Computed values

r2SCAN molecular dynamics predicts that a primary O recoil in IGZO (layered, Ga/Zn-ordered structure, axes b < a < c, bonded to 2 Ga and 2 Zn, 182-atom cell at 0 K, kicked along [1 -0.3 -0.75], 42° from pointing at a bonded neighbour, on a line that passes 0.3 Å from the O atom 2.6 Å ahead, one trajectory after a recoil of 24.8 eV) (remark: may be off, as a trajectory didn't conserve energy well) has a primary knock-on atom (PKA) kinetic energy Ek at a simulation time of 28.01 fs of 0.11 eV, a primary knock-on atom (PKA) kinetic energy Ek at a simulation time of 42.02 fs of 2.16 eV, a primary knock-on atom (PKA) kinetic energy Ek at a simulation time of 62.42 fs of 1.36 eV, a primary knock-on atom (PKA) kinetic energy Ek at a simulation time of 93.19 fs of 0.74 eV, a primary knock-on atom (PKA) kinetic energy Ek at a simulation time of 138.79 fs of 0.15 eV and a primary knock-on atom (PKA) kinetic energy Ek at a simulation time of 209.22 fs of 0.15 eV.

r2SCAN+rVV10 gives the reaction Hf* + 4 F* + 3 H2(g) → Hf vacancy + HfH3F(g) + 3 HF(g) at a top Hf atom (originally bonded to 6 F; already out on the surface, 6.3 Å from its lattice site) on fluorinated monoclinic HfO2(-111), with 18.3 F per nm² (in a rebuilt form of the surface, 1.31 nm² cell) (remark: this method missed its lab check on which materials etch; the surface has many rebuilt forms, and lower ones may exist; the surface is metastable, as it has a lower form) an overall reaction energy, normalised to the number of atoms removed of 9.59 eV.

binary-encounter-Bethe (BEB) theory on G0W0 levels//ωB97X-D3(BJ) gives gaseous Sn(CH2SiMe3)Cl3 (name: trichloro(trimethylsilylmethyl)tin) (remark: not checked against measurements) a Maxwellian-averaged ionization rate coefficient at an electron temperature of 2 eV of 5.1e-16 m³/s, a Maxwellian-averaged ionization rate coefficient at an electron temperature of 3 eV of 5.1e-15 m³/s, a Maxwellian-averaged ionization rate coefficient at an electron temperature of 5 eV of 3.8e-14 m³/s and a Maxwellian-averaged ionization rate coefficient at an electron temperature of 10 eV of 2.1e-13 m³/s.

B2GP-PLYP-D3(BJ)//ωB97X-D3(BJ) gives the gas-phase ion-pair formation e⁻ + BMe3(SMe2) → BMe2(SMe2)⁺ + CH3⁻ + e⁻ (remark: not checked against measurements) a thermochemical threshold Eth(0 K) of 8.59 eV.

PBEsol on HSE06 geometries gives La on Zr's site next to interstitial H in ZrSiO4 (I41/amd) (charge +1, spin 1/2, about C1 symmetry, nucleus: Si with 4 O at 1.60 to 1.68 Å, 1.68 Å from the atom with the most spin) (remark: this charge is never the stable one; the isotropic part lacks core polarization) a ²⁹Si Fermi contact term of 12.7 MHz and a silicon-29 dipolar hyperfine coupling constant (A∥ − A_iso)/2 of -0.45 MHz.

HISS + transition-state theory with a kT/h prefactor predicts that an O vacancy near the nitrided SiO2/4H-SiC interface (polar faces) (2.1 Å into the amorphous SiO2 from interface 1, the Si face, (0001), of 4H-SiC against nitrided SiO2, total charge +1, reaction: Si-H-Si → Si-Si + H on a nearby anion) (remark: one path at one site in one model; not checked against measurements) has a log10(kf/s⁻¹) with zero-point energy correction at 125 °C of -23.3, a log10(kf/s⁻¹) with zero-point energy correction at 400 °C of -8.3, a log10 k_−1 (k_−1 in s⁻¹, reverse step, ZPE-corrected) at 125 °C of -2.6 and a log10 k_−1 (k_−1 in s⁻¹, reverse step, ZPE-corrected) at 400 °C of 3.9.

r2SCAN+rVV10 gives a T-phase (P42/nmc) ZrO2 (112) film with 8 layers of metal ions and vacuum on both sides (indexed on a 3.6 × 3.6 × 5.2 Å cell, with 2 × (O replaced by 2 F) on each face per 37 Å² cell) (remark: not checked against measurements; it may have no barrier to the lower form; only metastable) a surface energy σ (mean of both faces, relative to the crystal and free HF and H2O at 0 K) of -0.46 J/m², a formation energy relative to bulk monoclinic P21/c and gas-phase HF and H2O at 0 K of -70.5 meV per cation, an energy relative to the most stable structure found for this film of 5 meV per cation and an abs. face-to-face vacuum-level offset of 0.00 eV.

r2SCAN-D4//ωB97X-D3(BJ) predicts that the gas-phase dissociation GeMe3(dmp) → GeMe3 + dmp (dmp: 3-dimethylaminopropyl) (remark: not checked against measurements) has a bond cleavage energy at 0 K of 3.03 eV.

r2SCAN+rVV10 predicts that a bilayer of GaSe-type Ga2SSe (S-Ga-Ga-Se from the bottom) on GaSe with its upper layer shifted 7/12 of the cell's long diagonal from AbbA AbbA stacking (sites lettered from the bottom, anions in capitals, strained to a common lattice, AbbA BccB is at 1/3) (remark: not checked against measurements) has an E_rel (reference: AbbA BccB stacking) of 9.27 meV per unit cell, a d_int (distance between the layers' facing atomic planes) of 3.303 Å and an electrostatic potential difference (vacuum above minus vacuum below) of 216.1 mV.

r2SCAN+rVV10 on rev-vdW-DF2 geometries predicts that an ordered monolayer of the phosphonic acid C8H19O3P (R-PO(OH)2 → RPO3* + H2, R = octyl) on bare Ni(111) surface (remark: not checked against measurements; a small difference, which magnifies errors) has an incremental reaction energy per added molecule (3.21 → 3.85 nm⁻², negative if exothermic) of 0.6 eV and an incremental reaction energy per added molecule (3.85 → 4.81 nm⁻², negative if exothermic) of -3.8 eV.

rev-vdW-DF2 gives an ordered monolayer of the sulfonic acid C8H18O3S (R-SO3H → RSO3* + H*, R = octyl, H* on a surface anion) on bare rutile SnO2(110) (2.33 molecules per nm², 1 per cell) (remark: this kind of calculation missed its lab check; sensitive to the slab's thickness; such tilts were far too large) a chain tilt θt away from the perpendicular to the surface of 65 deg.

HSE06 on r2SCAN geometries predicts that interstitial Ge in amorphous SiBCN containing 8% H (charge +2, Fermi level at mid-gap, mean over cells' lowest sites) (remark: not checked against measurements; the glass is a bond-switching model; the guest binds to a flaw of the glass in some cells; the glass settled further in some cells) has a formation energy with μ_Ge set to the energy of an isolated Ge atom of -3.01 eV.